First-principles data

PBEsol + Landauer transport run on the hcp Ru(0001) / Zr-terminated P6/mmm Zr4Al3(10-10) junction, listed from the bottom up, matched at 14:3 surface cells, strained by up to 2.3%, close-packed rows parallel (remark: the same calculation in r2SCAN missed its lab check on sharp joins of pure metals; an idealized interface; a lower structure may exist) finished: area-specific resistance = 3.12 fΩ m², mean reflection coefficient for electrons arriving from the bottom Ru layer = 87.5 %, mean electron reflection probability for incidence from the upper Zr4Al3 = 43.2 %, Landauer–Büttiker conductance per unit area = 0.2092 ×10¹⁵ S/m²
r2SCAN-D4//ωB97X-D3(BJ) run on gas-phase WCl2⁺ production via e⁻ + WCl2(OH) → WCl2⁺ + OH + 2e⁻ (remark: not checked against measurements) finished: thermochemical threshold Eth(0 K) = 12.76 eV
scalar-relativistic MP2 run on Kr + Re system (two neutral atoms in free space), state: lowest found, energy reference: free atoms (remark: not checked against measurements) finished: interaction energy at a separation of 0.6 Å = 1666.8 eV, interaction energy at a separation of 0.7 Å = 942.4 eV, interaction energy at a separation of 0.8 Å = 567.3 eV, interaction energy at a separation of 0.9 Å = 353.3 eV, interaction energy at a separation of 1 Å = 223.8 eV
PBE0-D3(BJ)//ωB97M-V run on gas-phase reaction Se(NEt2)2 + NH3 → Se(NH2)(NEt2) + HNEt2 (remark: not checked against measurements; the barrier from the reactants' complex may be much higher) finished: enthalpy of activation, ΔH‡, at T = 298 K for a single step, with separated reactants as the zero of enthalpy = 122.4 kJ/mol
scalar-relativistic ωB97M-V run on O + Ca system (two neutral atoms in free space), state: lowest found, energy reference: free atoms (remark: not checked against measurements) finished: interaction energy at a separation of 0.8 Å = 72.63 eV, interaction energy at a separation of 0.9 Å = 40.92 eV, interaction energy at a separation of 1 Å = 23.26 eV, interaction energy at a separation of 1.1 Å = 13.02 eV, interaction energy at a separation of 1.2 Å = 6.633 eV, interaction energy at a separation of 1.3 Å = 2.364 eV
ωB97X-D3(BJ) run on gaseous TaOI2, name: diiodooxotantalum finished: stockholder (Hirshfeld) charge on Ta = 0.54 e, stockholder (Hirshfeld) charge on O = -0.36 e, Hirshfeld net atomic charge on each iodine = -0.09 e, Hirshfeld atomic spin population of tantalum = 0.98, Hirshfeld atomic spin population of oxygen = -0.01, Hirshfeld Nα − Nβ for each I atom = 0.01
transition-state theory on r2SCAN+rVV10 run on amorphous SiO2 film surface with an areal OH density of 4.1/nm², tetrakis(dimethylamido)zirconium adsorbed on a full inhibitor layer of acetic acid (bound by AcOH + OH* → C2H3O2* + H2O; 3.4 per nm²), in-plane cell area 1.45 nm² (remark: not checked against measurements; one patch of a glass that a learned potential made; the slab has a lower form; with estimated vibrations) finished: Arrhenius activation energy of molecular desorption at 250 °C = 0.97 eV, log10 of the desorption prefactor of the molecularly adsorbed species in s⁻¹ at 250 °C = 22.2, log10 of the molecular desorption rate constant in s⁻¹ at 150 °C = 10.6, log10 of the molecular desorption rate constant in s⁻¹ at 250 °C = 12.8
r2SCAN+rVV10 run on vacancy-compensated Pbcn-HfO2 containing 3.12 at.% La and 3.12 at.% Gd on a cation basis with 1.56% of its O sites empty, fully relaxed, single Hf30LaGdO63 SQS (remark: not checked against measurements) finished: pseudocubic short-axis length = 4.960 Å, median of the three pseudocubic lattice parameters = 5.212 Å, long-axis lattice parameter of the pseudocubic cell = 5.661 Å
harmonic transition-state theory on optB88-vdW//rev-vdW-DF2 run on elementary step Al(CH3)ClI* → AlClI* + CH3* on Al-terminated γ-phase TiAl(110) (remark: the same calculation in rev-vdW-DF2 missed its lab check on barriers) finished: 200 °C forward rate constant, log10(k/s⁻¹) = 8.6, 300 °C forward rate constant, log10(k/s⁻¹) = 9.2, 400 °C forward rate constant, log10(k/s⁻¹) = 9.7, 300 °C reverse rate constant per site at unit coverages, log10(k/s⁻¹) = 10.8, base-10 logarithm of the reactive sticking coefficient at 300 °C = 0.0
HISS run on beta-silicon nitride (P63/m, hexagonal), zinc-on-silicon substitution (ZnSi), net spin moment: 1 μB for charge +1, 2 μB for charge 0 (remark: the spin is unsure; a lower electronic state was found; one vibration describes it poorly; the carrier changes its orbital on the way; from an extrapolated curve; such barriers missed their lab check, and real ones can be far lower) finished: classical hole-capture energy barrier from the crossing of the configuration-coordinate curves, initial charge 0 = 0.61 eV
rev-vdW-DF2//r2SCAN+rVV10 run on W(110) at a terrace loading of 8.0 F/nm², etch step *WOF + *F → WOF2(g) (the W is an adatom, and takes F from the terrace), 1.13 nm² slab cell (remark: not checked against measurements; other bonds change too; the product is barely a minimum) finished: reaction energy excluding product desorption = 0.81 eV
RPBE//r2SCAN+rVV10 run on β-ZrF4(100), ligand transfer F* + AlCl(CH3)2 → CH3* + AlFCl(CH3), which hands CH3 to a top Zr atom (originally bonded to 6 F), 1.54 nm² cell (remark: r2SCAN+rVV10 missed its lab check on barriers; a higher saddle may lie on the way; the barrier may be largely the molecule's release from another site) finished: activation energy from the adsorbed state = 0.87 eV, ETS − E_separated reactants = 0.48 eV, reverse activation barrier relative to the adsorbed products = 0.53 eV, effective barrier including desorption, defined as the largest rise from any state to a later state = 1.00 eV